Computed values

HSE06 hybrid DFT run on corundum (Al2O3), Hf–vacancy defect pair (Hf_Al–V_Al), in its lowest form at each charge (remark: the supercell may bias an open shell's anisotropy; not checked against measurements) finished: (0/-1) charge transition level above the VBM at -1.5% hydrostatic volume change = 1.552 eV, (0/-1) charge transition level above the VBM at +1.5% hydrostatic volume change = 1.543 eV, (0/-1) charge transition level above the VBM at -2% biaxial strain in the (001) plane = 1.502 eV, (0/-1) charge transition level above the VBM at +2% biaxial strain in the (001) plane = 1.420 eV, defect level E(0/-1) − Ev in the most stable orientation, uniaxially stressed along [100] to -1% strain = 1.523 eV, defect level E(0/-1) − Ev in the most stable orientation, uniaxially stressed along [100] to +1% strain = 1.526 eV
HSE06 hybrid DFT run on ordered Hf0.5Zr0.5O2 (Pc), La–vacancy defect pair (La_Zr–V_O), an ordered alloy, in its lowest form at each charge (remark: the supercell may bias an open shell's anisotropy; not checked against measurements) finished: (+1/0) charge transition level above the VBM at -1.5% hydrostatic volume change = 3.952 eV, (+1/0) charge transition level above the VBM at +1.5% hydrostatic volume change = 3.947 eV, (+1/0) charge transition level above the VBM at -2% biaxial strain in the (001) plane = 3.997 eV, (+1/0) charge transition level above the VBM at +2% biaxial strain in the (001) plane = 3.923 eV, ε(+1/0) − E_VBM under [100] uniaxial stress at -1% strain = 3.915 eV, ε(+1/0) − E_VBM under [100] uniaxial stress at +1% strain = 3.974 eV
HSE06 hybrid DFT run on hexagonal La2O3 (P-3m1), Hf on La's site next to a vacancy of O, in its lowest form at each charge (remark: the supercell may bias an open shell's anisotropy; its two charges lie on unlike sites or axes; not checked against measurements) finished: (+2/+1) charge transition level above the VBM at -1.5% hydrostatic volume change = 4.280 eV, (+2/+1) charge transition level above the VBM at +1.5% hydrostatic volume change = 4.180 eV, (+2/+1) charge transition level above the VBM at -2% biaxial strain in the (001) plane = 4.482 eV, defect level E(+2/+1) − Ev in the most stable orientation, uniaxially stressed along [100] to -1% strain = 4.188 eV, defect level E(+2/+1) − Ev in the most stable orientation, uniaxially stressed along [100] to +1% strain = 4.178 eV
HSE06 hybrid DFT run on 2H-AlN, Ge–Zn defect pair (Ge_Al–Zn_Al), in its lowest form at each charge (remark: the pair may not be bound; not checked against measurements) finished: (0/-2) charge transition level above the VBM at -1.5% hydrostatic volume change = 5.278 eV, (0/-2) charge transition level above the VBM at +1.5% hydrostatic volume change = 5.093 eV, (0/-2) charge transition level above the VBM at -2% biaxial strain in the (001) plane = 5.422 eV, (0/-2) charge transition level above the VBM at +2% biaxial strain in the (001) plane = 4.910 eV, defect level E(0/-2) − Ev in the most stable orientation, uniaxially stressed along [100] to -1% strain = 5.232 eV, defect level E(0/-2) − Ev in the most stable orientation, uniaxially stressed along [100] to +1% strain = 5.135 eV
HSE06 hybrid DFT run on quartz (O2Si) (P3_221), C–Mg defect pair (C_Si–Mg_Si), in its lowest form at each charge (remark: the supercell may bias an open shell's anisotropy; not checked against measurements) finished: (-1/-2) charge transition level above the VBM at -1.5% hydrostatic volume change = 3.364 eV, (-1/-2) charge transition level above the VBM at +1.5% hydrostatic volume change = 3.495 eV, (-1/-2) charge transition level above the VBM at -2% biaxial strain in the (001) plane = 3.256 eV, (-1/-2) charge transition level above the VBM at +2% biaxial strain in the (001) plane = 3.603 eV, defect level E(-1/-2) − Ev in the most stable orientation, uniaxially stressed along [100] to -1% strain = 3.364 eV, defect level E(-1/-2) − Ev in the most stable orientation, uniaxially stressed along [100] to +1% strain = 3.441 eV
HSE06 hybrid DFT run on c-Si, Al–Pt defect pair (Al_Si–Pt_Si), in its lowest form at each charge (remark: the spin is unsure) finished: (0/-1) charge transition level above the VBM at -1.5% hydrostatic volume change = 0.624 eV, (0/-1) charge transition level above the VBM at +1.5% hydrostatic volume change = 0.648 eV, charge transition level ε(0/-1) relative to the VBM at -2% biaxial strain in the (001) plane, most favorable defect orientation = 0.432 eV, charge transition level ε(0/-1) relative to the VBM at +2% biaxial strain in the (001) plane, most favorable defect orientation = 0.421 eV, defect level E(0/-1) − Ev in the most stable orientation, uniaxially stressed along [110] to -1% strain = 0.532 eV, defect level E(0/-1) − Ev in the most stable orientation, uniaxially stressed along [110] to +1% strain = 0.544 eV
HSE06 hybrid DFT run on 4H-CSi (P6_3mc), B–C defect pair (B_Si–C_Si), in its lowest form at each charge (remark: not checked against measurements) finished: (+1/0) charge transition level above the VBM at -1.5% hydrostatic volume change = 0.375 eV, (+1/0) charge transition level above the VBM at +1.5% hydrostatic volume change = 0.400 eV, (+1/0) charge transition level above the VBM at -2% biaxial strain in the (001) plane = 0.316 eV, (+1/0) charge transition level above the VBM at +2% biaxial strain in the (001) plane = 0.382 eV, defect level E(+1/0) − Ev in the most stable orientation, uniaxially stressed along [100] to -1% strain = 0.326 eV, defect level E(+1/0) − Ev in the most stable orientation, uniaxially stressed along [100] to +1% strain = 0.389 eV
HSE06 hybrid DFT run on hafnon (HfO4Si), Si–Si defect pair (Si_Hf–Si_Hf), in its lowest form at each charge (remark: the supercell may bias an open shell's anisotropy; not checked against measurements) finished: (+1/0) charge transition level above the VBM at -1.5% hydrostatic volume change = 0.558 eV, (+1/0) charge transition level above the VBM at +1.5% hydrostatic volume change = 1.447 eV, (+1/0) charge transition level above the VBM at +2% biaxial strain in the (001) plane = 1.264 eV, defect level E(+1/0) − Ev in the most stable orientation, uniaxially stressed along [100] to -1% strain = 0.742 eV, defect level E(+1/0) − Ev in the most stable orientation, uniaxially stressed along [100] to +1% strain = 0.936 eV